* cyclo[CH2CH2CH2CH2CH](ads) → cyclo[CH2CH2CH2CHCH](ads) + H(ads) over Si-terminated NbSi2 (10-12): r2SCAN+rVV10//rev-vdW-DF2 (remark: not checked against measurements) reaction energy (each species adsorbed separately) 0.15 eV
* otherwise clean Si(001)-2×1 with one C atom substituted at the nearest equivalent top-layer site that is not bonded to the site, reaction SiH3* → SiH2* + H* (decomposition of an adsorbed fragment; the group's H moves to a surface Si atom that is three or more bonds from its site, and its Si atom bonds to a surface Si atom that is bonded to its site) at the two atoms of one dimer (Si-SiH3 and Si-H), surface cell area 2.36 nm²: RPBE//r2SCAN+rVV10 (remark: not checked against measurements; a bare dimer is flat rather than buckled in some state; its electronic state is in doubt; other bonds change too; the product isn't quite the equation's) reaction energy 1.08 eV
* the reaction C2H5* → CH3CH* + H* on Mo/N-terminated β-Mo2N(001): RPBE//rev-vdW-DF2 (remark: not checked against measurements) reaction energy (each species adsorbed separately) 0.16 eV
* bare Ge(100) slab with buckled Ge–Ge dimers in p(2×2) periodicity, reaction SiH3Cl → SiH3* + Cl*, 1.28 nm² surface unit cell: r2SCAN+rVV10 (remark: not checked against measurements) reaction energy (from the separated reactants to the adsorbed products) -1.35 eV
* the reaction TiCpCl3* + AlH3* → TiCpCl2* + AlH3Cl* on Al-terminated Al3Ti(110): r2SCAN+rVV10//rev-vdW-DF2 (remark: this method puts whole depositions too far uphill; may include the slab's own magnetism) reaction energy (each species adsorbed separately) -1.07 eV
* Mo(110), with half a layer of O in threefold hollows (2×1), reaction aniline → C6H6N* + H* (by C-H scission, on the surface's metal atoms), 1.12 nm² cell: optB88-vdW//r2SCAN+rVV10 (remark: not checked against measurements) reaction energy (from the separated reactants to the adsorbed products, with the surface annealed) -0.97 eV
* a-TiO2 (4.1 OH/nm²), reaction O-[C6H11]* + HfCl4 → O-HfCl3* + [C6H11]Cl at a full inhibitor layer of 3-hexyne (bound by hexyne + H* → C6H11*; 2.7 per nm²), 1.46 nm² surface unit cell: r2SCAN+rVV10 (remark: not checked against measurements; one patch of a glass that a learned potential made) reaction energy (from the separated reactants to the adsorbed products) -1.10 eV, reaction energy (from the separated reactants to the separated products) -0.42 eV
* AlH3Cl + Rh(CO)2 → RhH(CO)2 + AlH2Cl reaction with all species adsorbed on Al/Rh-terminated RhAl(110): optB88-vdW//rev-vdW-DF2 (remark: this method puts whole depositions too far uphill) reaction energy (each species adsorbed separately) 0.03 eV
* clean (-111)-oriented slab of monoclinic ZrO2, etch step SF6(g) → F (on 1 Zr) + F (on 2 Zr) + SF4 (on 1 Zr), where the SF4 is held only through its F, with no bond from its S to the surface (SF6 breaking its S-F bond), surface unit cell of 1.33 nm²: r2SCAN+rVV10 (remark: not checked against measurements; the path was followed in a higher electronic state) reaction energy (from the separated reactants to the product) -0.30 eV
* hydrogenated amorphous SiCN with 39 atomic percent hydrogen (simulated as Si36N22C28H54), reaction Si-C + H2S → Si-SH + H-C of one molecule with one Si-C bond, minimum encountered when sampling such bonds: rev-vdW-DF2 on r2SCAN+rVV10 geometries (remark: the same calculation in r2SCAN+rVV10 missed its lab check on reaction energies; the glass is a bond-switching model) reaction energy (from the free gas and the empty glass, negative if favourable) -1.59 eV
* a-SiO2 (4.1 OH/nm²), reaction O-H* + Ru(EtCp)2 → O-Ru(EtCp)* + EtCpH (Ru(EtCp)2 = bis(ethylcyclopentadienyl)ruthenium) at a full inhibitor layer of pivalic acid (bound by tBuCOOH + OH* → C5H9O2* + H2O; 2.8 per nm²), less one molecule per cell,, 1.45 nm² surface unit cell: r2SCAN+rVV10 (remark: not checked against measurements; one patch of a glass that a learned potential made; the separated products may be too high; the slab has a lower form) reaction energy (from the separated reactants to the separated products) 1.84 eV
* the reaction CH2C(C)CH* → CH2CC* + CH* on Ru(0001) precovered with 3.9 CN per nm², 1.02 nm² cell: rev-vdW-DF2 (remark: not checked against measurements; the layer rearranges into a higher form than its reference, and a lower one may exist) reaction energy (each species adsorbed separately) -0.35 eV